According to rev-vdW-DF2, As$_2$Ge$_2$Te$_5$ (P$\bar{3}$m1, #164) (-1.2% (0001) biaxial strain) has a unit-cell edge length a of 4.103 Å, a c-axis length of 16.89 Å, a crystal density of 6.293 g/cm^3, a mean nearest-neighbour (NN) spacing of 2.902 Å, a min. Te–1NN distance of 2.844 Å and a maximum first-shell bond length around tellurium of 3.018 Å. As measured, unstrained As2Ge2Te5 (trigonal, P-3m1) has a = 4.084, c = 17.01 Å and a density of 6.3 g/cm³ (X-ray density).
According to PBE+U, rubidium thulium cobalt fluoride (RbTmCoF$_6$) (Imma, #74) has a heat of formation of -3.45 eV atom⁻¹.